DFT results

According to r2SCAN meta-GGA, Fe₄Zr₃Ge₂ (P6̄2m, no. 189) has an occupation n_4p per Ge atom of 3.2 and a DOS-weighted average of E − E_F over occupied Ge 4p states of -3.06 eV.
According to r2SCAN meta-GGA, Al₃FeLa₃Ge₂ (P6̄2m, no. 189) has an occupation n_5d per La atom of 2.3, a DOS-weighted average of E − E_F over occupied La 5d states of -2.35 eV, an occupation n_4f per La atom of 0.2, a DOS-weighted average of E − E_F over occupied La 4f states of -1.61 eV, an occupation n_3d per Fe atom of 6.7 and a DOS-weighted average of E − E_F over occupied Fe 3d states of -2.40 eV.
At the r2SCAN meta-GGA level, Ag₃Pd₃Mg₂ (Pmmm, no. 47) shows an occupation n_4d per Pd atom of 9.6, a DOS-weighted average of E − E_F over occupied Pd 4d states of -2.51 eV, an occupation n_4d per Ag atom of 9.9 and a DOS-weighted average of E − E_F over occupied Ag 4d states of -4.86 eV.
At the r2SCAN meta-GGA level, Hg₃SrCs₄F₁₂ (Im3̄m, no. 229) shows an occupation n_5p per Cs atom of 6.0, a band center ε_5p − E_VBM of occupied Cs states of -6.39 eV, an occupation n_5d per Hg atom of 9.9, a band center ε_5d − E_VBM of occupied Hg states of -4.35 eV, an occupation n_2p per F atom of 5.8 and a band center ε_2p − E_VBM of occupied F states of -2.65 eV.
At the r2SCAN meta-GGA level, BiSn₃Ni₁₂ (P4/mmm, no. 123) shows an occupation n_6s per Bi atom of 1.7, a DOS-weighted average of E − E_F over occupied Bi 6s states of -12.36 eV, an occupation n_6p per Bi atom of 3.4 and a DOS-weighted average of E − E_F over occupied Bi 6p states of -5.23 eV.
According to r2SCAN meta-GGA, ZnPtTi (P6̄2m, no. 189) has an occupation n_3d per Ti atom of 3.0, a DOS-weighted average of E − E_F over occupied Ti 3d states of -1.89 eV, an occupation n_5d per Pt atom of 9.0, a DOS-weighted average of E − E_F over occupied Pt 5d states of -3.99 eV, an occupation n_3d per Zn atom of 9.9 and a DOS-weighted average of E − E_F over occupied Zn 3d states of -7.33 eV.
At the r2SCAN+rVV10 level, Cs₅Sb₂Br₁₂ (C2/m, no. 12) shows an occupation n_5p per Cs atom of 6.0, a DOS-weighted average of E − E_F over occupied Cs 5p states of -7.74 eV, an occupation n_5s per Sb atom of 1.8, a DOS-weighted average of E − E_F over occupied Sb 5s states of -8.16 eV, an occupation n_5p per Sb atom of 2.2 and an occupation n_4p per Br atom of 5.5.
At the r2SCAN meta-GGA level, CeLaAsO₂ (I4mm, no. 107) shows an occupation n_4f per Ce atom of 1.0, a band center ε_4f − E_VBM of occupied Ce states of -1.76 eV, an occupation n_4s per As atom of 1.6, a band center ε_4s − E_VBM of occupied As states of -9.60 eV, an occupation n_4p per As atom of 3.8 and a band center ε_4p − E_VBM of occupied As states of -1.37 eV.
At the r2SCAN meta-GGA level, Sn₃InPd₄Ca₂ (P4̄m2, no. 115) shows an occupation n_5s per Sn atom of 1.5, a DOS-weighted average of E − E_F over occupied Sn 5s states of -7.65 eV, an occupation n_5p per Sn atom of 3.0 and a DOS-weighted average of E − E_F over occupied Sn 5p states of -2.85 eV.
According to r2SCAN meta-GGA, Ca2H3Br (P-3m1) has an occupation n_1s per H atom of 1.7, a band center ε_1s − E_VBM of occupied H states of -3.71 eV, an occupation n_4p per Br atom of 5.7 and a band center ε_4p − E_VBM of occupied Br states of -5.07 eV.
At the r2SCAN meta-GGA level, ZnVHf₂ (P4/mmm, no. 123) shows an occupation n_5d per Hf atom of 3.3, a DOS-weighted average of E − E_F over occupied Hf 5d states of -1.92 eV, an occupation n_3d per V atom of 3.8, a DOS-weighted average of E − E_F over occupied V 3d states of -1.84 eV, an occupation n_3d per Zn atom of 9.9 and a DOS-weighted average of E − E_F over occupied Zn 3d states of -7.30 eV.
According to r2SCAN+rVV10, ZnIn2TeSe3 (P1) has an occupation n_3d per Zn atom of 10, a band center ε_3d − E_VBM of occupied Zn states of -6.65 eV, an occupation n_5s per In atom of 1.0, a band center ε_5s − E_VBM of occupied In states of -6.04 eV, an occupation n_5p per In atom of 1.6 and an occupation n_5s per Te atom of 1.8.
At the r2SCAN meta-GGA level, La6IrPt2N (P21/c) shows an occupation n_5d per La atom of 2.0, a DOS-weighted average of E − E_F over occupied La 5d states of -2.26 eV, an occupation n_4f per La atom of 0.2, a DOS-weighted average of E − E_F over occupied La 4f states of -2.29 eV, an occupation n_5d per Ir atom of 8.0 and a DOS-weighted average of E − E_F over occupied Ir 5d states of -2.81 eV.
At the r2SCAN+rVV10 level, AgTeSe₄ (P2/c, no. 13) shows an occupation n_4d per Ag atom of 9.8, a DOS-weighted average of E − E_F over occupied Ag 4d states of -3.75 eV, an occupation n_5s per Te atom of 2.0, a DOS-weighted average of E − E_F over occupied Te 5s states of -11.25 eV, an occupation n_5p per Te atom of 3.6 and a DOS-weighted average of E − E_F over occupied Te 5p states of -3.51 eV.
According to r2SCAN meta-GGA, ZnAuIr (P4/nmm, no. 129) has an occupation n_5d per Ir atom of 8.1, a DOS-weighted average of E − E_F over occupied Ir 5d states of -3.57 eV, an occupation n_5d per Au atom of 9.8, a DOS-weighted average of E − E_F over occupied Au 5d states of -4.76 eV, an occupation n_3d per Zn atom of 10 and a DOS-weighted average of E − E_F over occupied Zn 3d states of -7.64 eV.
According to r2SCAN meta-GGA, ZnMn₂N (R3m, no. 160) has an occupation n_3d per Mn atom of 5.5, a DOS-weighted average of E − E_F over occupied Mn 3d states of -3.27 eV, an occupation n_3d per Zn atom of 10, a DOS-weighted average of E − E_F over occupied Zn 3d states of -7.51 eV, an occupation n_2p per N atom of 4.4 and a DOS-weighted average of E − E_F over occupied N 2p states of -5.57 eV.